First-principles data

Task: estimate the HSE06 result for TiZrHf2O8 in I-42m, no. 121.
Answer: calculated band gap 4.97 eV

Q: What does LDA give for AlInS3 in R-3, no. 148?
A: The calculated band gap is 1.04 eV.

Task: estimate the PBE result for a (010)-oriented GeSi4C surface in Cm, no. 8 (slab thickness = 5.4 Å) (remark: doubtful: the gap is so narrow that the bands may be crossed or inverted).
Answer: calculated band gap 0.02 eV

Q: What does GW (G₀W₀@PBE) give for W3MoS6Te2 in Pm?
A: The calculated band gap is 1.00 eV.

Q: What does PBE give for a (11-20)-oriented Al2Ga3P5 surface in R3m, no. 160 (slab thickness = 3.9 Å)?
A: The calculated band gap is 2.04 eV.

Task: estimate the PBEsol result for a (100)-oriented Ti2LaKO6 surface in I-42m, no. 121 (slab thickness = 11.1 Å).
Answer: calculated band gap 2.32 eV

Task: estimate the LDA result for Cs3V2CrF12 in Amm2.
Answer: calculated band gap 0.00 eV

Task: estimate the PBE+D3 result for a 2D sheet of BiSbSeTe2 in C2/m, no. 12 (layer count 3).
Answer: calculated band gap 0.31 eV